Calculated properties

At the hybrid DFT (HSE06) level, Bi2NbO5Cl [P-1] shows a theoretical Eg (direct) of 4.10 eV and a theoretical band gap with SOC of 3.42 eV.
At the hybrid DFT (HSE06) level, LiNdCl₄ [I4₁/a] (remark: 4f levels left out) shows a theoretical Eg (direct) of 6.00 eV.
At the DFT (r2SCAN) level, 14H-SiC shows a theoretical Eg (direct) of 3.33 eV. In experiments on SiC (3C, F-43m), the smallest direct gap is 5.8 eV (X5v-X1c critical point transition, assigned with band calculation, reflectivity).
According to hybrid DFT (HSE06), FrRaSiPN4 [Cmc21] has a theoretical Eg (direct) of 3.53 eV.